compound; case; functional; remark; result
hydroxylated anatase TiO2(001), with 4.7 terminal OH per nm²; "Ti atom (in C3H8O2Ti; bonded to 2 O, and to 2 O of the surface) of the adsorbed product of the step (O)2Ti(OiPr)2* + H2O → (O)2Ti(OH)(OiPr)* + iPrOH (earlier: Ti(OiPr)4 binds at O-H and loses OiPr as iPrOH, then the grafted group loses OiPr as iPrOH to another O-H), coverage 0.78 per nm²"; PBEsol ΔSCF on r2SCAN+rVV10 geometries; "its lab check passed, but had no case like this; the real surface's full reconstruction is left out; its calibration, in a metal, may not carry over; the product may have lower forms; less sure for a transition metal in a compound"; Ti 2p3/2 BE (vs. E_vac of the adsorbate-free surface, one-point calibration to experiment) 462.41 eV
amorphous In-Ga-Zn oxide (In:Ga:Zn = 1:3:6); "O atom (neighbours Zn at 1.98 Å (which has 4 O), Zn at 1.99 Å (4 O), Zn at 2.01 Å (4 O), In at 2.18 Å (3 O); 1.54 Å from the defect) at an O vacancy (charge 0; the missing O was bonded to 1 In, 1 Ga and 2 Zn; nearest metals In at 1.6 Å, Ga at 1.9 Å, Zn at 2.1 Å, Zn at 2.1 Å and Zn at 3.5 Å), 1 eV broadening, energy scale calibrated to ZnO's measured peak"; LAK with a full core hole on r2SCAN geometries; "such values missed their lab check; a learned potential made the glass"; "onset energy of the oxygen K-edge NEXAFS spectrum at the 0.25 Mb level 531.73 eV; normalized first moment of the O K-edge XAS spectrum over 528–548 eV 538.48 eV; location of the 1st of 3 maxima in the O K-edge absorption cross-section 534.8 eV; absorption peak position E_peak at the O K edge (peak 2 of 3) 542.0 eV; oxygen K-edge NEXAFS peak position (3rd peak out of 3) 544.7 eV"